Calculated properties

| Compound | Symmetry | System | Method | Result |
|---|---|---|---|---|
| Pd2Ni4ZnCd5 | No. 139 | - | PBEsol+DMFT | largest screened d-shell local moment in the paramagnetic phase 0.069 μB; max. instantaneous d moment 0.898 μB; mass enhancement m*/m 1.285 |
| SrAgBi | No. 109 | at 2 GPa | HSE06 | density of states N(E) averaged over approximately E_F ± 0.2 eV 0.120 states/eV per atom |